DFT results

BiSbTe3 in R3m, +1.5% uniaxial strain along [1-100] by PET-OMat-S+D3(BJ) (machine-learned potential) => V/N 33.0 Å^3/atom